DFT results

Crystal, Symmetry, Theory, Result
FrScO2, Pna21, r2SCAN, electron mass (along a) 0.32 m_e; electron mass (along b) 0.35 m_e; electron mass (along c) 0.35 m_e
Co₃Se₈, R3̄, r2SCAN, net moment 0.09 μB per atom
Sc₄BiTe₂Se, P2/m, r2SCAN, permittivity at 633 nm (ε1) 2.9; permittivity at 633 nm (ε2) 8.2
SnScBa₂O₆, Fm3̄m, r2SCAN, states at the Fermi level per eV per atom of its element (Ba 5d) 0.041; states at the Fermi level per eV per atom of its element (Sc 3d) 0.019; states at the Fermi level per eV per atom of its element (Sn 5s) 0.00; states at the Fermi level per eV per atom of its element (Sn 5p) 0.016; states at the Fermi level per eV per atom of its element (O 2p) 0.85
Zr3Pd2Zn, P4mm, r2SCAN, volume 18.5 Å³ per atom
YInSn2Br8, P2/m, r²SCAN+rVV10, field gradient Vzz (Y) -0.88 ×10²¹ V/m²; field gradient's asymmetry (Y) 0.45; field gradient Vzz (In) -2.29 ×10²¹ V/m²; field gradient's asymmetry (In) 0.28; quadrupole coupling size (In) 42.7 MHz; highest NQR line (In) 7.07 MHz
BaSrMgSbAs, Cmc21, r²SCAN+rVV10 shifted to the HSE06 gap, theoretical onset above band gap 0.35 eV; onset of direct absorption at 10 per μm 2.36 eV; direct absorption at 589 nm 3.8 per μm; efficiency of an ideal solar cell 0.5 μm thick by direct absorption 18.7 %
MgSc₈C₅, C2/m, r2SCAN, colour CIELAB (L*) 69; colour CIELAB (a*) 0.00; colour CIELAB (b*) 2; colour CIELAB (C*) 2